short-circuited NiAl(110)/wurtzite AlN(0001)/NiAl(110) capacitor, 8 cation planes thick, CsCl-type NiAl strained to fit the film, abrupt single-domain model, at the interface that the polarization points toward; r²SCAN+rVV10 (remark: not checked against measurements; the electrode is strained by up to 6.0%); areal density of contacts from the film's Al to the electrode's Ni: 12.0 per nm²; shortest length of contacts from the film's Al to the electrode's Ni: 2.45 Å; mean length of contacts from the film's Al to the electrode's Ni: 2.56 Å; areal density of contacts from the film's Al to the electrode's Al: 4.8 per nm²; shortest length of contacts from the film's Al to the electrode's Al: 2.89 Å; mean length of contacts from the film's Al to the electrode's Al: 2.90 Å
short-circuited NiSi2(110)/wurtzite AlN(0001)/NiSi2(110) capacitor, 8 cation planes thick, fluorite-type NiSi2 strained to fit the film, abrupt single-domain model, at the interface that the polarization points away from; r²SCAN+rVV10 (remark: not checked against measurements; an electrode reconstructed); areal density of contacts from the film's Al to the electrode's Ni: 3.6 per nm²; shortest length of contacts from the film's Al to the electrode's Ni: 2.67 Å; mean length of contacts from the film's Al to the electrode's Ni: 2.83 Å; areal density of contacts from the film's Al to the electrode's Si: 7.2 per nm²; shortest length of contacts from the film's Al to the electrode's Si: 2.72 Å; mean length of contacts from the film's Al to the electrode's Si: 2.74 Å